| crystal | system | method | remark | result |
|---|---|---|---|---|
| Si0.5Ge0.5(100)-(2×1) surface, each dimer atom capped by one F | etch step (*Ge)2SiF2 + HF(g) → (*Ge)SiF3 + *GeH (HF breaking the Si-Ge back bond; once the site has reacted with 1 F2), 1.22 nm² cell, Si site starting with 1.58 and 1.59 Å bonds to F and 2.37 and 2.37 Å bonds to Ge | transition-state theory on RPBE//r2SCAN+rVV10 | r2SCAN+rVV10 missed its lab check on barriers; one random arrangement of the alloy | log10 r (r in s⁻¹ per free site) from the gas phase at 1 Torr, 25 °C -18.7; log10 r (r in s⁻¹ per free site) from the gas phase at 1 Torr, 250 °C -9.7; log10 r (r in s⁻¹ per free site) from the gas phase at 1 Torr, 600 °C -4.7 |
| Si(111), with one H on each top Si atom | etch step (*Si)GeI3 + H(g) → *Si• + GeHI3(g) (H• breaking the last Ge-Si back bond, from the Ge side), 1.15 nm² cell | transition-state theory on r2SCAN+rVV10 | this method missed its lab check on barriers; semilocal DFT tends to lower or remove radicals' barriers | log10 r (r in s⁻¹ per free site) from the gas phase at 1 Torr, 25 °C 3.3; log10 r (r in s⁻¹ per free site) from the gas phase at 1 Torr, 250 °C 4.2; log10 r (r in s⁻¹ per free site) from the gas phase at 1 Torr, 600 °C 4.7 |
| α-cristobalite SiO2(101) with 4.9 single silanols per nm² | reaction O-Hf(C5H5)2Cl* + H2O → O-Hf(C5H5)2(OH)* + HCl (co-reactant's ligand exchange; following O-H* + HfCp2Cl2 → O-Hf(C5H5)2Cl* + HCl; the grafted Hf is bonded to one O of the surface), 1.63 nm² cell | transition-state theory on RPBE//r2SCAN+rVV10 | r2SCAN+rVV10 missed its lab check on barriers; a higher saddle may lie on the way; the products lie above the transition state | log10 r (r in s⁻¹ per free site), from the gas phase at 1 Torr and 100 °C -8.3; log10 r (r in s⁻¹ per free site), from the gas phase at 1 Torr and 200 °C -6.2; log10 r (r in s⁻¹ per free site), from the gas phase at 1 Torr and 300 °C -4.8; log10 r (r in s⁻¹ per free site), from the gas phase at 1 Torr and 400 °C -3.8; log10 of the rate constant in s⁻¹ from the adsorbed state at 100 °C -0.2; log10 of the rate constant in s⁻¹ from the adsorbed state at 200 °C 2.5 |